Simulation summary

r²SCAN predicts that neutral La on the Pd site (La<sub>Pd</sub>) in Pd<sub>2</sub>LaO<sub>4</sub> (#88) (28-atom cell, chemical potentials of the pure elements) has an E<sub>f</sub> of -6.09 eV.

r2SCAN+D3(BJ) gives Br substituting for Te (site 3 of 3) in Hf3ZrS5Te3 (P3m1) (1 in 12) a lattice parameter a of 3.743 Å, a lattice parameter c of 25.01 Å, an average distance from the dopant site to its 3 nearest neighbors of 2.793 Å and a change in average atomic volume of -0.597 %.

PET-MAD-S 1.6 (machine-learned potential) gives CdCaC<sub>4</sub>N<sub>4</sub>S<sub>4</sub> (#5) a Debye temperature Θ<sub>D</sub> from the average sound velocity of 199.8 K.

N12 predicts that Y substituting for La in T′-La2CuO4 (I4/mmm) (1 in 10) has a density of states within about 0.4 eV of the Fermi energy of 0.256 states/eV per atom.

r²SCAN gives Br substituting for C (5-fold site) in rhombohedral Al4C3 (R-3m) (1 in 27) a lattice parameter a of 3.372 Å, a lattice parameter c of 25.09 Å, an average distance from the dopant site to its 5 nearest neighbors of 2.518 Å and a change in average atomic volume of 2.807 %.

r²SCAN predicts that Zr substituting for Ta (14-fold site) in Ta2Se (P4/nmm) (1 in 16) has a density of states within about 0.4 eV of the Fermi energy of 0.522 states/eV per atom.

MS1 predicts that a Se dopant on an O site (Se<sub>O</sub>) in cubic perovskite strontium metasilicate (1/24 substitution) has a computed maximum bandgap in the neighbourhood of the Fermi energy of 2.671 eV and a computed HOMO-LUMO gap of 2.671 eV.

r²SCAN predicts that the Ga<sub>4</sub>Sr<sub>3</sub> (1 0 0) surface (#71) (6.4 Å slab) has a mean nearest-neighbour distance of 2.818 Å, a film thickness t from the outermost nuclear positions of 4.263 Å and a separation of the closest pair of atoms of 2.443 Å.

r²SCAN gives a Si dopant on an Al site (Si<sub>Al</sub>) in AgAlSe<sub>2</sub> (silver aluminium diselenide) (#84) (1/8 substitution) a lattice parameter a of 6.243 Å, a lattice parameter c of 6.143 Å, an average distance from the dopant site to its 4 nearest neighbors of 2.461 Å and a change in average atomic volume of -0.351 %.

r²SCAN gives a Mn dopant on a Cd site (Mn<sub>Cd</sub>) in CdCN<sub>2</sub> (cadmium carbodiimide) (#166) (1/13 substitution) a lattice parameter a of 3.531 Å, a lattice parameter c of 14.53 Å, an average distance from the dopant site to its 6 nearest neighbors of 2.261 Å and a change in average atomic volume of -1.069 %.

r²SCAN predicts that a Ta dopant on a Nb site (Ta<sub>Nb</sub>) in Co<sub>9</sub>WNb<sub>2</sub> (#123) (1/8 substitution) has a substitution energy of -0.30 eV.

PET-OMAD-S (machine-learned potential) gives Ag6Cu (R-3) a compression modulus of 116 GPa.

PBEsol+SOC gives D022 Pd<sub>3</sub>V (#139) (remark: not the ground state) a net spin moment of 0.09 Bohr magnetons per atom.

LDA (VWN) predicts that TaAs2 (I4/mmm) has a computed band gap of 0.00 eV.

SG4 predicts that a Te dopant on a Se site (Te<sub>Se</sub>) (site 1 of 4) in Pb<sub>7</sub>S<sub>3</sub>Se<sub>4</sub> (#8) (1/12 substitution) (remark: doubtful: it includes the strain energy of another functional's geometry) has a substitution energy of 0.48 eV.

HSE predicts that a neutral missing Ag atom (v<sub>Ag</sub>) (4-fold site) in ZnAg<sub>4</sub>Mg<sub>2</sub>Ba (#166) (32-atom supercell) has a density of states within about 0.4 eV of the Fermi energy of 0.377 states/eV per atom.

PET-MAD-S 1.6 (machine-learned potential) predicts that AlV<sub>5</sub> (#65) has a compression modulus of 153 GPa.

TM predicts that Sn<sub>3</sub>Zr<sub>2</sub>S<sub>7</sub>Se<sub>3</sub> (#8) has an orientationally averaged effective hole mass (harmonic average) of 0.714 mₑ.

PBEsol+DMFT predicts that Mo substituting for Ta (site 2 of 3) in Ta3MnGa2C2 (P3m1) (1 in 12) has a highest long-lived on-site d-electron moment in the paramagnetic (PM) phase of 2.110 Bohr magnetons and a largest instantaneous d-electron local moment of 2.736 Bohr magnetons.

HSE gives the HfCu<sub>2</sub>Se<sub>3</sub> (1 1 0) surface (#12) (7.5 Å slab) a computed direct band gap of 2.135 eV.

AM05 gives a neutral Cd vacancy (site 1 of 3) in Cd3Zn4O7 (Cm) (28-atom cell) (remark: doubtful: the moment doesn't fit the electron count, so bands are partly filled on this k-mesh) a total spin moment m<sub>s</sub> of the cell of 1.838 Bohr magnetons and a largest atomic spin magnetic moment of 0.324 Bohr magnetons.

WC predicts that a neutral Cs vacancy in CsB3H3 (Fm-3m) (28-atom cell) has a total spin moment m<sub>s</sub> of the cell of 1 Bohr magnetons and a largest atomic spin magnetic moment of 0.033 Bohr magnetons.

DFT-LDA gives Hg<sub>4</sub>Cd<sub>8</sub>Mg<sub>4</sub>AsTe<sub>15</sub> (#1) a computed maximum bandgap in the neighbourhood of the Fermi energy of 0.489 eV and a computed HOMO-LUMO gap of 0.000 eV.

PET-OMat-S (machine-learned potential) predicts that a neutral missing Au atom (v<sub>Au</sub>) (4-fold site) in Ga<sub>4</sub>Au<sub>6</sub>Sr (#187) (33-atom cell, chemical potentials of the pure elements) has an E<sub>f</sub> of 0.66 eV.

OFR2 predicts that a neutral missing Se atom (v<sub>Se</sub>) in SnTaS<sub>3</sub>Se (#156) (24-atom supercell) has a density of states within about 0.4 eV of the Fermi energy of 0.246 states/eV per atom.

OFR2 predicts that SrRuO<sub>3</sub> (monostrontium ruthenate) (#74) has a net spin moment of 0.39 Bohr magnetons per atom. Measurements on SrRuO3 (orthorhombic perovskite, Pnma) find a saturation moment per atom of 0.28 μB.

BEEF-vdW predicts that a (110) film of AlCuPtMn (roughly 11 angstroms thick) has a vacuum work function of 4.77 eV.

r²SCAN predicts that a Cu dopant on a Zn site (Cu<sub>Zn</sub>) in alpha-dipotassium tetrabromozincate (#11) (25% Cu doping) has a total spin moment m<sub>s</sub> of the cell of 1 Bohr magnetons and a largest atomic spin magnetic moment of 0.513 Bohr magnetons.

r²SCAN predicts that a neutral Sb vacancy (site 2 of 2) in MnPd12Sb3 (P4/mmm) (32-atom cell, from the pure elements) (remark: doubtful: it includes the strain energy of another functional's geometry) has an E<sub>f</sub> of 2.32 eV.

optB88-vdW predicts that the GaCu<sub>2</sub>Y<sub>2</sub> (1 1 0) surface (#65) (11.6 Å slab) (remark: doubtful: it includes the strain energy of another functional's geometry) has a surface energy per unit area of 1.60 J/m^2.

HSE gives the W<sub>3</sub>Ti (0001) surface (#166) (5.5 Å slab) a density of states within about 0.2 eV of the Fermi energy of 0.806 states/eV per atom.

rev-vdW-DF2 predicts that a Re dopant on an Al site (Re<sub>Al</sub>) (site 1 of 2) in CaAl<sub>2</sub>O<sub>4</sub> (calcium monoaluminate) (#11) (1/8 substitution) (remark: doubtful: it includes the strain energy of another functional's geometry) has a substitution energy of 7.44 eV.